crystal & symmetry & case & theory & remark & result \\
\hline
Zn5Au & P21/m, no. 11 & - & r²SCAN & - & volume 14.9 Å³ per atom \\
Ga2ZnPoTe3 & Cm, no. 8 & - & LDA & doubtful: it includes the strain energy of another functional's geometry & energy of mixing from ZnGa2Po4 and ZnGa2Te4 in the Fmm2 structure 1.268 meV/atom \\
MoW2N3 & C2, no. 5 & neutral antisite tungsten on the molybdenum sublattice (W(Mo)), supercell size: 36 atoms, reference: pure elements & BEEF-vdW & doubtful: it includes the strain energy of another functional's geometry & defect formation energy 0.60 eV \\
VMo4Si3 & I4/mcm & (101) surface, 6.4 Å film & HSE06 & - & density of states within about 0.2 eV of the Fermi level 0.473 states/eV per atom \\
Ti6CO2 & Pnnm & neutral C interstitial, 36-atom cell & r²SCAN & doubtful: a label or description may not fit the structure that was computed & density of states within about 0.4 eV of the Fermi level 0.616 states/eV per atom \\
BiPt14Si20 & P1, no. 1 & well-separated dopants & r²SCAN+SOC & - & density of states within about 0.4 eV of the Fermi level 0.251 states/eV per atom \\
PdNiCs2C4N4Br2 & I4/mmm, no. 139 & - & optPBE-vdW & - & energy of formation -0.43 eV per atom \\
fergusonite TaGdO4 & C2/c, no. 15 & - & HSE06 & - & calculated widest gap near the Fermi level 5.623 eV; calculated gap between filled and empty levels 5.623 eV; largest spin moment on one atom 6.843 μB \\
Pd2Ti3 & P4/mmm, no. 123 & - & MACE-MPA-0 (machine-learned potential) & - & elastic constant C44 66.74 GPa; Poisson's ratio (Hill average) 0.388; longitudinal speed of sound in a polycrystal 5.156 km/s; transverse speed of sound in a polycrystal 2.209 km/s; elastic Debye temperature 295.2 K \\
SrAgIn & P-62m & - & vdW-DF-cx & - & calculated band gap 0.00 eV \\
ZnRh2Y2 & Immm, no. 71 & - & HSE06 & - & calculated band gap 0.00 eV \\
(001) SnCaBa surface & Pnma, no. 62 & 19.1 Å thick & HSE06 & - & surface energy 0.57 J/m² \\